We ran r2SCAN on low quartz (silicon dioxide) (shear strain of +4.5% between the [0001] and [112̄0] directions) (remark: doubtful) and found that its hole mass (harmonic mean over directions) is 3.485 m_e.

We ran MGGAC on LiSbO2 (space group P4/nmm) and found that its hole mass (harmonic mean over directions) is 0.570 m_e and its median energy of the optical transitions is 4.884 eV.

When W3CrO12 (space group Cm) is calculated with r2SCAN (remark: doubtful: the cells may differ in a second way, such as a distortion that only some of them made, so their differences needn't come from the stated change), the hole mass (harmonic mean over directions) is 1.761 m_e.

When BiNbO₄ (bismuth niobate) (space group C2/c) is calculated with PBEsol, the hole mass (harmonic mean over directions) is 0.687 m_e.

When HfO₂ (hafnia) (space group P4₂/nmc) is calculated with AK13 (remark: doubtful), the hole mass (harmonic mean over directions) is 1.886 m_e.

When LaMoN₃ (space group P2₁/m) ((001) plane strained biaxially by -2%) is calculated with GAM (remark: doubtful), the hole mass (harmonic mean over directions) is 1.463 m_e.

When CsRbNiC2 (space group P-6m2) is calculated with LDA (remark: doubtful), the hole mass (harmonic mean over directions) is 0.396 m_e.

We ran LDA on face-centered cubic Rn and found that its hole mass (harmonic mean over directions) is 0.758 m_e.

We ran LDA on C7H4Br2O (space group P21/m) (+3% biaxial strain in the (010) plane, other dimensions held) and found that its hole mass (harmonic mean over directions) is 1.671 m_e.

We ran optB88-vdW on ordered Mg₀.₂Cd₀.₄Hg₀.₄S (space group R3m) and found that its hole mass (harmonic mean over directions) is 0.227 m_e.

When Pd3V2S8 (space group P-3m1) is calculated with rVV10, the hole mass (harmonic mean over directions) is 1.108 m_e.

When ordered GeTe₀.₅S₁.₅ (space group C2) (+1% strain applied along the [010] axis) is calculated with TASK (remark: doubtful), the hole mass (harmonic mean over directions) is 1.538 m_e.

When C₁₀H₈N₂ (space group P2₁/c) is calculated with rVV10 (remark: doubtful), the hole mass (harmonic mean over directions) is 3.937 m_e.

When N3Cl (space group Cmc21) (at 2 GPa) is calculated with r2SCAN+D3(BJ) (remark: doubtful), the hole mass (harmonic mean over directions) is 6.228 m_e.

We ran rVV10 on tetrafluoromethane phase II (under 1 GPa) (remark: doubtful) and found that its hole mass (harmonic mean over directions) is 6.808 m_e.

We ran r2SCAN on PbCdSn₂TeSe₃ (space group C2) (remark: doubtful: the gap is so narrow that the bands may be inverted) and found that its hole mass (harmonic mean over directions) is 0.187 m_e.